DFT results

hybrid DFT (HSE06) predicts that rhombohedral molybdenum trifluoride (R-3c, #167) has a magnetic moment of 0.0 μB per atom.
DFT (r2SCAN) gives Ti₂ZnC MAX phase a magnetic moment of 0.0 μB per atom.
r2SCAN+rVV10 gives tetragonal AcCuSb₂ (P4/nmm, #129) a magnetic moment of 0.0 μB per atom.
DFT (r2SCAN) predicts that CsSrF3 (R-3) has a magnetic moment of 0.0 μB per atom.
DFT (r2SCAN) gives rhombohedral CsCON (R-3c, #167) a magnetic moment of 0.0 μB per atom.
DFT-PBEsol predicts that cubic Th₂CdTe (Fm-3m, #225) has a magnetic moment of 0.0 μB per atom.
DFT (r2SCAN) gives TiReSi4 (Cmmm) a magnetic moment of 0.0 μB per atom.
rev-vdW-DF2 predicts that rhombohedral Sb₂SI (R-3m, #166) has a magnetic moment of 0.0 μB per atom.
DFT (r2SCAN) predicts that Zr5SiSb3 (P63/mcm) has a magnetic moment of 0.0 μB per atom.
DFT (r2SCAN) predicts that cubic CaPdBi (F-43m, #216) has a magnetic moment of 0.0 μB per atom.
DFT (r2SCAN) gives orthorhombic terbium manganite (Cmcm, #63) (remark: 4f moments left out; the magnetic order is undecided) a magnetic moment of 0.8 μB per atom.
r2SCAN+rVV10 gives hexagonal KBaGe₆ (P-6m2, #187) a magnetic moment of 0.0 μB per atom.
r2SCAN+rVV10 gives monoclinic strontium metaphosphate (P2₁/c, #14) a magnetic moment of 0.0 μB per atom.
hybrid DFT (HSE06) gives cubic FrAlSiO₄ (F-43m, #216) a magnetic moment of 0.0 μB per atom.
r2SCAN+D4 gives monoclinic Li₂C₃O₆(OH)₂ (C2/m, #12) a magnetic moment of 0.0 μB per atom.
DFT (r2SCAN) gives orthorhombic CsTlF₄ (Amm2, #38) a magnetic moment of 0.0 μB per atom.
r2SCAN+rVV10 gives orthorhombic Th₂RuSi₃ (Imm2, #44) a magnetic moment of 0.0 μB per atom.
hybrid DFT (HSE06) predicts that Tl3AlF6 (I4/mmm) has a magnetic moment of 0.0 μB per atom.
DFT (r2SCAN) gives cubic Fe₃InN (Pm-3m, #221) a magnetic moment of 0.0 μB per atom.
DFT (r2SCAN) gives tetragonal potassium tetrachloropalladate(II) (P4/mmm, #123) a magnetic moment of 0.0 μB per atom.
DFT (r2SCAN) gives hexagonal Ti₂SnB (P6₃/mmc, #194) a magnetic moment of 0.0 μB per atom.
r2SCAN+rVV10 predicts that tetragonal Li₂PdH₄ (I4/mmm, #139) has a magnetic moment of 0.0 μB per atom.
DFT (r2SCAN) predicts that orthorhombic Rb₂YF₅ (Cmcm, #63) has a magnetic moment of 0.0 μB per atom.
DFT-PBEsol predicts that Ni2SiP (Pmn21) has a magnetic moment of 0.0 μB per atom.
DFT (r2SCAN) gives cubic CeNi₂ (Fd-3m, #227) a magnetic moment of 0.0 μB per atom.
DFT (r2SCAN) gives orthorhombic TaIr (Pmma, #51) a magnetic moment of 0.0 μB per atom.
DFT (r2SCAN) predicts that orthorhombic Th₃CSb (Cmcm, #63) has a magnetic moment of 0.0 μB per atom.
DFT (r2SCAN) gives Cs2LuF5 (I-4m2) a magnetic moment of 0.0 μB per atom.
DFT (r2SCAN) predicts that triclinic Ga₂SiO₅ (P-1, #2) has a magnetic moment of 0.0 μB per atom.
r2SCAN+rVV10 gives hexagonal Zr₅Sb₄ (P6₃/mcm, #193) a magnetic moment of 0.0 μB per atom.
r2SCAN+rVV10 predicts that hexagonal LuCuAl (P-62m, #189) has a magnetic moment of 0.0 μB per atom.
r2SCAN+rVV10 predicts that cubic thallium fluoride (F-43m, #216) has a magnetic moment of 0.0 μB per atom.